Calculated properties

Formula; Symmetry; System; Functional; Remark; Result
rhombohedral InAl3P3Sb (11-20); R3m; 6.1 Å thick layer; r²SCAN+D3(BJ); -; electron affinity χ 4.89 eV
Au6InSn3; Cmc21; neutral C interstitial, 40-atom cell, from the pure elements; DFT (LDA); doubtful: it includes the strain energy of another functional's geometry; ΔE_f 3.54 eV
Al2SeSTe; Cc; -; DFT-PBEsol; -; V/N 26.3 Å³ per atom
tetragonal Hf2NbCN2; I4mm; -; DFT-PBEsol; -; V/N 11.4 Å³ per atom
stannite Cu2HgGeTe4 (100); -; 6.1 Å thick layer; DFT-HSE06; -; ionisation energy 5.36 eV
CaTiF6; -; (001) film, about 8 Å thick, with Cl for the outermost F; DFT-r2SCAN; -; calculated E_gap 3.66 eV
tetragonal CaHf2Ir2 (100); I4/mmm; 6.6 Å thick layer; EV93; -; DOS near E_F (about ±0.2 eV) 0.797 states/eV per atom
orthorhombic PtGeTe; Pca21; -; DFT-HSE06; -; calculated E_gap 0.34 eV
cubic Ba2YAuO6; Fm-3m; neutral yttrium vacancy (VY), simulation box of 40 atoms; r²SCAN+rVV10; -; "calculated largest gap near E_F 1.702 eV; calculated energy of the lowest unoccupied state relative to the highest occupied state 0.000 eV"
monoclinic CuGaOS (001); P21/c; 5.9 Å thick layer; DFT (LDA); -; calculated smallest valence-to-conduction band gap at the same k-point 1.982 eV
WSe2; -; atomically thin sheet; DFT-HSE06; -; "calculated largest gap near E_F 2.197 eV; calculated energy of the lowest unoccupied state relative to the highest occupied state 2.197 eV"
tetragonal Fe2PtPdNi2 (110); P4/mmm; 5.6 Å thick layer; DFT-PBEsol; -; net spin moment 1.36 μB per atom
cubic YGaF6 (001); Fm-3m; 12.2 Å thick layer; HISS; doubtful: it includes the strain energy of another functional's geometry; surface energy per unit area 0.73 J/m²
cubic TiIrPdCu (110); F-43m; 8.5 Å thick layer; r²SCAN+SOC; -; DOS near E_F (about ±0.2 eV) 0.476 states/eV per atom
MgLa3O; Pm-3m; neutral La vacancy, 40-atom cell; DFT-r2SCAN; -; "average outward displacement of the defect's nearest neighbors 0.052 Å; maximum host-atom displacement Δr_max 0.129 Å"
monoclinic Ta3W2Mo; P2/m; -; DFT-PBEsol; without LO-TO splitting; highest Γ-point phonon frequency 225 cm^-1